According to GGA-PBEsol, the (100) surface of YCuAs2 (space group I4/mmm) (5.8 Å film) has a DOS near E_F (about ±0.2 eV) of 0.520 states/eV per atom.